DFT results

Q: What does PBEsol give for Co substituting for Cr in ThCr4Al8 [I4/mmm] (25% Co)?
A: The electronic density of states near the Fermi level (within about 0.4 eV) is 0.708 states/eV per atom, the spin polarization P close to the Fermi level is -7.21 %, the net spin magnetic moment per cell is 4.341 Bohr magnetons and the highest spin magnetic moment among all atomic sites is 2.087 Bohr magnetons.